Simulation summary

scalar-relativistic LDA run on free pair of neutral neon and phosphorus atoms, lowest potential curve found, separated-atom asymptote set to zero (remark: not checked against measurements) finished: E_int at R = 2.4 Å = 0.234 eV, E_int at R = 2.6 Å = 0.078 eV, E_int at R = 2.8 Å = 0.008 eV, E_int at R = 3 Å = -0.019 eV
rev-vdW-DF2 run on atomic hydrogen incorporated interstitially just below the (111)-oriented Pd surface, 1.7 H atoms/nm², lowest-energy site 2.15–4.3 Å below the surface finished: Δz of H from the topmost clean-surface atoms (positive outward) = -3.27 Å, nearest-neighbor H–Pd distance = 1.92 Å, partial charge on H from Bader analysis = -0.01 e
r2SCAN with semicore states run on amorphous ternary oxide containing indium and gallium in a mole ratio of 3 to 1, In atom (bonded to 6 O at 2.11 to 2.53 Å), no defects, quench #4 (remark: such values missed their lab check, which had only other elements; a learned potential made the glass) finished: ¹¹⁵In NQCC (C_Q) = 268 MHz
PBEsol on rescaled r2SCAN geometries run on cubic TiN [Fm-3m, cubic], Ar_i, Ar_N plus the displaced N atom, 1 bar Ar atmosphere, compound formation excluded (remark: not checked against measurements; the small cell strains the interstitial, raising its energy) finished: base-10 logarithm of the solid solubility of argon at 100 °C in atoms per matrix atom = -197.7, base-10 logarithm of the solid solubility of argon at 400 °C in atoms per matrix atom = -112.3, base-10 logarithm of the solid solubility of argon at 800 °C in atoms per matrix atom = -72.6